Computed values

Calculations on a surface Ti atom (bonded to 5 O, and to N of the adsorbate; 1.6 Å below the adsorbate-free surface's top heavy atom) beside intact adsorbed NH3 on hydroxylated anatase TiO₂(001) slab with 4.7 terminally bound OH per nm² of surface (areal coverage of 0.78 per square nanometer) with r2SCAN ΔSCF on r2SCAN+rVV10 geometries (remark: the real surface's full reconstruction is left out; at best metastable, as a reacted form is lower; less sure for a transition metal in a compound) yield a Ti 2p3/2 chemical shift referenced to the substrate's own Ti 2p3/2 line of -0.06 eV, an initial-state component of the Ti 2p3/2 binding energy shift with respect to the substrate line of -0.24 eV and a core-hole screening contribution to the Ti 2p3/2 BE shift relative to the substrate signal of 0.18 eV.